compound & symmetry & case & method & result \\
\hline
B₂O₆ScY & R3̄ & - & HSE06 & theoretical VBM–CBM gap 6.61 eV \\
Li₃Mg₂Sn₃ & Immm & - & r2SCAN+rVV10 & theoretical VBM–CBM gap 0.00 eV \\
GePt₅ & C2/m & start: r²SCAN & G0W0 from r2SCAN & hot-electron lifetime at 2 eV (G0W0) 7.2 fs; hot-electron inelastic mean free path at 2 eV calculated with G0W0 5.2 nm; G0W0 hole lifetime at 2 eV 4.0 fs; hole IMFP at 2 eV (G0W0) 0.9 nm; hot-electron inelastic mean free path at 5 eV calculated with G0W0 2.1 nm \\
(100) CaIrMg₄ surface & Pmma & - & r²SCAN & E_vac − EF 3.18 eV \\
SbAs & R3m & - & PET-MAD, in a cluster expansion on structures that the potential relaxed and DFT didn't & order–disorder transition temperature from an MLIP-based cluster expansion 770 K; onset temperature of the fully disordered phase (ML-potential cluster expansion) 800 K; cluster-expansion antisite content at 1000 K based on a machine-learning force field 50 %; ordering energy ΔE_ord (CE trained on ML potential energies) 49 meV per atom \\
Th2In & I4/mcm & (101) surface & r²SCAN & E_vac − EF 3.25 eV \\
Hg3ZnTe4 & P-43m & - & HSEsol & theoretical VBM–CBM gap 0.45 eV \\
Gd₃InO₆ & R3̄ & - & r2SCAN+rVV10 & E_form -3.30 eV atom⁻¹ \\
Ce₅Si₃ & P6₃/mcm & - & r²SCAN & magnetic moment 0.97 Bohr magnetons per atom \\
N₅Zr₆ & C2/m & - & r²SCAN & r2SCAN electron-phonon resistivity at 300 K in the lowest-resistivity direction, including any SOC correction 38.21 μΩ cm \\
(101) AsRhTi surface & Pnma & - & PBEsol & surface energy γ 1.93 J/m2 \\
Na₂O & Fm3̄m & - & Boltzmann equation in r2SCAN & r2SCAN BTE coherent share of κ_lat at 300 K 3.28 %; κL anisotropy (max/min) at 300 K from the r²SCAN phonon BTE 1.00; smallest eigenvalue of the κL tensor at 300 K (r2SCAN-BTE) 9.96 W m⁻¹ K⁻¹; average frequency-normalised phonon linewidth at 300 K (Boltzmann transport, r2SCAN) 4.57 %; Tr(κL)/3 at 300 K from DFT (r2SCAN) and the Boltzmann transport equation 9.96 W m⁻¹ K⁻¹; isotropically averaged lattice contribution to the thermal conductivity for a crystallite size of 20 nm at 300 K (DFT, r2SCAN) 5.17 W m⁻¹ K⁻¹ \\